Calculated properties

TlZnAsO4 (P21) / r²SCAN / volume: 16.1 Å³/atom
Ca2(CN2)F2 (P-3m1) / rev-vdW-DF2 / density: 2.66 g/cm³ / energy above competing phases: 12 meV/atom
FeAl5 (I4/mcm) / r²SCAN / redness a* less yellowness b*: 2.7
MnFe3 (Pm-3n) / r²SCAN / formation energy: 0.12 eV/atom
In2Ga4O9 (P-3c1) / r²SCAN / free path beyond which half of the heat is carried at 300 K by the Boltzmann equation in r2SCAN: 43.7 nm / share of the heat-carrying phonons' scattering that is by four-phonon collisions at 300 K by the Boltzmann equation in r2SCAN: 6.8 %
Ag2ZnSiO4(011) slab (Pc) / r²SCAN+rVV10 (remark: may be polar) / surface energy: 0.88 J/m2
Pt3Si (C2/m) / r²SCAN / volume: 14.9 Å³/atom
LiClO4 (lithium perchlorate) (Cmcm), (111) surface plane / r²SCAN+rVV10 / surface energy: 0.32 J/m2